Computed values

HfPt3Se6Te2 (space group P3m1), neutral Pt-on-Te antisite (site 1 of 2), 36-atom cell
functional: DFT (r2SCAN)
mean density of states in a window of roughly ±0.4 eV centred on E_F: 0.188 states/eV per atom

(001)-oriented orthorhombic Pt₃Si surface, 8.3 Å thick layer
functional: DFT (r2SCAN)
mean density of states in a window of roughly ±0.2 eV centred on E_F: 0.575 states/eV per atom

Y₂HfP₃ (space group #164), erbium incorporated on the yttrium sublattice, substituted fraction x = 1/8
functional: DFT (r2SCAN)
substitution energy: 0.4 eV

RaZnPF (space group P4/nmm), Ba substituting for Ra, 25% Ba
functional: hybrid DFT (HSE06)
theoretical max. energy gap near E_F: 1.144 eV
theoretical ε(lowest unoccupied) − ε(highest occupied): 1.144 eV